First-principles data

alpha-Al2O3 (R-3c), Hf on Al's site next to La on Al's site, charge 0, spin 1/2, about C3 symmetry, nucleus: Al with 6 O at 1.84 to 2.01 Å, 3.57 Å from the atom with the most spin, mean of 3 alike by PBEsol on HSE06 geometries → quadrupole coupling constant CQ(²⁷Al) -3.76 MHz, atomic spin population (Voronoi partitioning) 0.001 electrons